First-principles data

tetragonal Ir₂InCd (P4/mmm) by AM05 => volume 16 Å³ per atom
tetragonal AuBiF₄ (I4₁/amd) by DFT-r2SCAN (remark: without LO-TO splitting) => top zone-centre optical mode 407 cm⁻¹
trigonal Hf₂VNbN₄ (P3m1), constrained to the Hf₂TaNbN₄ lattice by DFT-r2SCAN => average nearest-neighbour interatomic distance 2.214 Å, average V-site bond length (6 nearest neighbors) 2.178 Å
SrNi2Ge2 (I4/mmm) by DFT-r2SCAN => volume 18 Å³ per atom